DFT results

| Crystal | Space group | System | Functional | Remark | Result |
|---|---|---|---|---|---|
| Pt₂Si | I4/mmm | freestanding 0.4-nm-thick (001)-oriented thin film, conduction along [110] at 300 K, 3 layers of atoms, each face ending in silicon | RPBE on rescaled r2SCAN geometries | not checked against measurements | ballistic conductance per width (Fermi level shifted by -0.2 eV) 1.35 G₀/nm; ballistic conductance per width (Fermi level shifted by -0.1 eV) 1.44 G₀/nm; ballistic conductance per width (Fermi level shifted by +0.1 eV) 1.58 G₀/nm; ballistic conductance per width (Fermi level shifted by +0.2 eV) 1.63 G₀/nm |
| O₂ dissociation (O₂* → 2 O*) on Ir(211) with 1.6 preadsorbed Cp ligands per nm² | - | slab area 1.82 × 10⁻¹⁴ cm² per cell | optB88-vdW//rev-vdW-DF2 | the same calculation in rev-vdW-DF2 missed its lab check on clean surfaces' barriers; the clean surface's value is doubtful; the clean surface's cell may differ in width | energy of the transition state less that on the clean surface, both relative to the gas -0.05 eV |
| Cl/WSi₂(112) (tetragonal, Si termination, F precoverage 12.1 nm⁻²) | - | slab area 1.24 × 10⁻¹⁴ cm² per cell | optB88-vdW//rev-vdW-DF2 | the same calculation in rev-vdW-DF2 missed its lab check on clean surfaces; the surface itself rearranges; the layer rearranges into a higher form than its reference, and a lower one may exist; the layer has a lower arrangement that the search missed; the search may have missed a lower arrangement of the layer; may include a further rebuilding of the surface | adsorption energy (negative if bound) -3.19 eV; change in adsorption energy from the clean surface (positive if weaker) 0.61 eV |
| aniline adsorbed on fluorinated MgO(111), with 13.1 bridging F per nm² | - | molecularly adsorbed at 1.09 per nm² | r2SCAN+rVV10 | - | shortest nonbonded distance from adsorbate C to surface Mg 3.76 Å |
| Ag | Fm3̄m | vacant Ag site at the coherent twin boundary lying on the (111) plane, bulk site taken as the zero of energy | PBEsol on rescaled r2SCAN geometries (VASP) | not checked against measurements | site energy (0.0 Å from the fault's middle, in hexagonal stacking) 0.001 eV; site energy (2.4 Å from the fault's middle, in cubic stacking) -0.001 eV |
| gallium in place of an tantalum atom in amorphous TaB₂ | - | mean of the per-site values | RPBE on r2SCAN geometries | not checked against measurements; a learned potential made the glass | substitution energy (against bulk Ga and bulk Ta) 2.74 eV |
| amorphous In-Ga-Zn-O (In:Ga:Zn = 1:1:2) | - | O atom (bonded to 1 In, 1 Ga and 1 Zn; 3.61 Å from the defect) at an O vacancy (charge 0; the missing O was bonded to 2 Ga and 1 Zn; nearest metals Zn at 1.5 Å, Ga at 1.8 Å, Ga at 2.1 Å, Zn at 3.1 Å and Zn at 3.3 Å) | DFT (r2SCAN) | not checked against measurements; a learned potential made the glass; includes a lasting rearrangement of the glass; with the core hole its sign may differ | initial-state O 1s binding-energy shift (relative to its element's mean in the defect-free film) -0.45 eV; initial-state O 1s binding-energy shift (relative to the same atom without the defect) -0.18 eV |
| formation of SiH₃* and H* from SiH₄* on the Ni/Si-terminated NiSi(111) slab with CH₂CHCH₂ preadsorbed at a surface density of 1.7 nm⁻² | - | slab area 1.16 × 10⁻¹⁴ cm² per cell | harmonic transition-state theory on r2SCAN+rVV10//rev-vdW-DF2 | the same calculation in rev-vdW-DF2 missed its lab check on clean surfaces' barriers | log10 of the backward rate constant in s⁻¹ (300 °C, per site at unit coverages) 0.3; log10 of the reaction probability per collision from the gas (300 °C, if the layer doesn't block it) -0.4 |
| tetragonal (P42/nmc) Hf0.5Zr0.5O2 with Be on 3.12% of the cation sites and compensating vacancies on 1.56% of the O sites | - | clamped to the polar phase's (001) plane at -2% biaxial strain, in its own lowest orientation, one quasi-random Zr16Hf15BeO63 cell | HSE06 on r2SCAN+rVV10 geometries | the same calculation in r2SCAN+rVV10 missed its lab check | energy relative to the polar Pca21 film 13.7 meV per formula unit |
| amorphous Ga-Zn oxide (Ga:Zn = 1:5) | - | Zn atom (bonded to 4 O; 3.03 Å from the defect) at interstitial H (charge -1; as a hydroxyl; nearest metals Zn at 2.4 Å, Zn at 2.5 Å, Zn at 2.6 Å, Zn at 2.6 Å and Zn at 2.8 Å) | DFT (r2SCAN) | not checked against measurements; a learned potential made the glass; it may ionize in a larger cell; metals trap two of the electrons, and in HSE06 such forms are almost never as stable as charge +1; includes a lasting rearrangement of the glass; without the cell's charged background, about 0.2 eV higher per unit of positive charge; with the core hole its sign may differ | initial-state Zn 1s binding-energy shift (relative to its element's mean in the defect-free film) 0.15 eV; initial-state Zn 1s binding-energy shift (relative to the same atom without the defect) 0.18 eV |
| Nb₂N | P3̄1m | vacancy-mediated antimony diffusion, occupying the Nb lattice site, associated with a missing Nb atom | PBEsol on r2SCAN geometries | the same calculation in r2SCAN missed its lab check | activation energy of diffusion at a fixed vacancy concentration 2.65 eV |
| reaction Sc(CH3NCH2)(N(CH3)2)* → Sc(N(CH3)2)* + CH3NCH2* on Sc/Si-terminated ScSi(010) (axes c < a < b) | - | - | harmonic transition-state theory on r2SCAN+rVV10//rev-vdW-DF2 | the same calculation in rev-vdW-DF2 missed its lab check on barriers | log10 of the forward rate constant in s⁻¹ (200 °C) -10.5; log10 of the forward rate constant in s⁻¹ (300 °C) -6.3; log10 of the forward rate constant in s⁻¹ (400 °C) -3.4; log10 of the backward rate constant in s⁻¹ (300 °C, per site at unit coverages) 8.7 |
| Pt(C₂H₅)F₅ adsorbate on Pt(111) | - | - | rev-vdW-DF2 | - | net Bader charge on the adsorbate -1.06 e; work function change on adsorption (one adsorbate per 1.29 nm²) 0.87 eV; highest harmonic wavenumber of the adsorbate 3048 cm-1 |
| bond cleavage in adsorbed SiBrCl yielding SiBr* + Cl* on the Mo/Si termination of tetragonal MoSi₂(110) | - | - | RPBE//rev-vdW-DF2 | the saddle is mainly another motion than the bond's breaking | activation barrier from the adsorbed reactant 0.42 eV |
| zinc-blende GaP | F4̄3m | gold dopant on a gallium site, charge +1, spin 3/2, about Td symmetry, nucleus: Ga with 4 P at 2.35 to 2.37 Å, 3.85 Å from the atom with the most spin, mean of 12 alike | PBEsol on HSE06 geometries | the ground state is unsure; a mean over unlike nuclei or directions; not a gapped ground state in this method; the isotropic part lacks core polarization | isotropic ⁶⁹Ga hyperfine coupling a -0.84 MHz; axial ⁶⁹Ga hyperfine coupling b (A∥ = a + 2b) 1.63 MHz |
| glassy TiSi₂O₆ | - | one CO molecule, at one cell's bottleneck, in a ring of 2 Ti, 4 Si and 6 O atoms, centred 1.91 Å from the nearest atom of the undisturbed glass, closest contact O to O 2.55 Å | r2SCAN+rVV10 | not checked against measurements; a learned potential made the glass; counted from a lower form of the glass | barrier to diffusion (highest point of the easiest path through the glass, relative to the lowest site) 1.25 eV |
| Al2SbAs | P-4m2 | Hf on Al's site, an ordered alloy | hybrid DFT (HSE06) | a further charge may be stable; this method missed its lab check | highest stable charge 1 e; lowest stable charge 0.00 e |
| amorphous GeO₂ with one added Rh atom | - | charge state +1, averaged over cells | r2SCAN+rVV10 on r2SCAN geometries | not checked against measurements; a learned potential made the glass | barrier to migrate 10 Å from its lowest site 1.44 eV |
| cubic Y2O3 | Ia-3 | Hf on Y's site next to interstitial O, in its lowest form at each charge | DFT (r2SCAN) | not checked against measurements | relaxation volume (charge -2, Fermi level at the valence band top) 3.6 Å³; relaxation volume (charge -2, Fermi level at the conduction band bottom) -5.1 Å³ |
| amorphous In-Ga-Zn-O (In:Ga:Zn = 1:4:1) | - | O atom (bonded to 2 In and 1 Ga; 2.53 Å from the defect) at interstitial H (charge -1; as H on metal; nearest metals Ga at 1.7 Å, Ga at 1.8 Å, Ga at 2.6 Å, Zn at 2.7 Å and In at 3.1 Å) | LAK on r2SCAN geometries | such values missed their lab check; a learned potential made the glass; usually not the lowest form at this charge | quadrupole coupling C_Q of ¹⁷O 4.39 MHz |
| *AlFI → *AlF + *I on NiAl(100) (Al-terminated) | - | - | harmonic transition-state theory on optB88-vdW//rev-vdW-DF2 | the same calculation in rev-vdW-DF2 missed its lab check on barriers; the saddle is mainly another motion than the bond's breaking | log10 of the forward rate constant in s⁻¹ (200 °C) 12.0; log10 of the forward rate constant in s⁻¹ (300 °C) 12.0; log10 of the forward rate constant in s⁻¹ (400 °C) 12.1; log10 of the backward rate constant in s⁻¹ (300 °C, per site at unit coverages) 6.7 |
| Ti_1 on clean TaC(100) | - | - | transition-state theory on RPBE with r2SCAN+rVV10's prefactor | the same calculation in r2SCAN+rVV10 missed its lab check on barriers; functionals disagree on its spin | rate per path of hopping in the easiest direction (25 °C) 8.1e+08 s⁻¹; rate per path of hopping in the easiest direction (100 °C) 3.9e+09 s⁻¹; rate per path of hopping in the easiest direction (250 °C) 2.3e+10 s⁻¹; rate per path of hopping in the easiest direction (400 °C) 6.1e+10 s⁻¹ |
| 4H-SiC | - | complex formed by a phosphorus dopant on a carbon site and a carbon vacancy, h and k C sites, moment 1 μB for q = +2 and 0 μB for q = +1, metastable structure for q = +2 | hybrid DFT (HSE06) | such values missed their lab check | relaxation energy (charge +2, from the geometry of charge +1) 0.60 eV; Huang Rhys factor (charge +2, from the geometry of charge +1) 14; effective phonon energy (charge +2, along the +2/+1 configuration coordinate) 38 meV; relaxation energy (charge +1, from the geometry of charge +2) 0.59 eV; Huang Rhys factor (charge +1, from the geometry of charge +2) 13; effective phonon energy (charge +1, along the +2/+1 configuration coordinate) 40 meV |
| Pd₂Si | P6̄2m | vacancy-mediated calcium diffusion, occupying the Pd lattice site, associated with a missing Pd atom | optB86b-vdW on r2SCAN geometries | not checked against measurements; activation energies built on it missed their lab check | migration barrier (within the (001) plane) 1.09 eV; upper bound on the migration barrier (in all three dimensions) 2.02 eV; top of the highest hop in which the guest moves (above the lowest guest-vacancy pair) 0.50 eV |
| B–H bond scission of BH* to B* + H* over Rh(100) | - | - | RPBE//rev-vdW-DF2 | the saddle is mainly another motion than the bond's breaking | activation barrier from the adsorbed reactant 0.01 eV |
| adsorbed Al(C₂H₅)₂ splitting into adsorbed Al(C₂H₅) and C₂H₅ on θ-CuAl₂(101) (Al/Cu-terminated) | - | - | RPBE//rev-vdW-DF2 | this method puts whole depositions too far uphill | reaction energy (each species adsorbed separately) -0.20 eV |
| Nb₄N₃ | I4/mmm | manganese dopant on a nitrogen site, lowest of the nonequivalent sites, elemental-reference or zero-vacancy-energy bounds for the rich limits, equilibrium with other compounds disregarded | DFT (r2SCAN) | not checked against measurements | solution energy (Nb-rich, Mn from bulk Mn) 4.07 eV; solution energy (N-rich, Mn from bulk Mn) 6.24 eV |
| Al₃Nb | I4/mmm | zinc dopant on an aluminum site, energetically preferred site among the inequivalent ones | DFT (r2SCAN) | not checked against measurements | solution energy (against bulk Zn and bulk Al) 0.42 eV |
| indium zinc oxide (amorphous, 1 In per 1 Zn) | - | O atom (bonded to 1 In and 3 Zn; 3.37 Å from the defect) at interstitial H (charge +1; as a hydroxyl; nearest metals Zn at 2.5 Å, In at 2.6 Å, In at 2.6 Å, In at 2.7 Å and In at 3.1 Å) | DFT (r2SCAN) | not checked against measurements; a learned potential made the glass; includes a lasting rearrangement of the glass; without the cell's charged background, about 0.2 eV higher per unit of positive charge; with the core hole its sign may differ | initial-state O 1s binding-energy shift (relative to its element's mean in the defect-free film) 0.11 eV; initial-state O 1s binding-energy shift (relative to the same atom without the defect) -0.09 eV |
| ZnGaInO₄ | P2/m | complex formed by a tungsten dopant on an indium site and interstitial fluorine, Ga and Zn ordered in rows, charge +1, spin 1/2, on the In site with 6 O at a mean 2.19 Å, about Cs symmetry, nucleus: W with 6 O at 1.74 to 2.08 Å, part of the defect and with the most spin | DD-PBE0 on HSE06 geometries | sensitive to the k-mesh | net spin on the atom (in its Voronoi cell) 0.768 electrons |
| HfZrO4 | Pc | Rh on Hf's site, net spin 0 μB at charge -1 and 1 μB at charge -2 | DD-r2SCAN | a lower electronic state was found; such values missed their lab check | relaxation energy (charge -1, from the geometry of charge -2) 1.45 eV; Huang Rhys factor (charge -1, from the geometry of charge -2) 34; effective phonon energy (charge -1, along the -1/-2 configuration coordinate) 38 meV; relaxation energy (charge -2, from the geometry of charge -1) 1.54 eV; Huang Rhys factor (charge -2, from the geometry of charge -1) 43; effective phonon energy (charge -2, along the -1/-2 configuration coordinate) 32 meV |
| α-Ga2O3 (R-3c) with Cl on 4.17% of the O sites (2.6×10²¹ cm⁻³) | - | periodic array of neutral dopants, at the undoped r2SCAN lattice, no spin-orbit coupling | HSE06 on r2SCAN geometries | not checked against measurements | Fermi level above the conduction band edge 1.878 eV |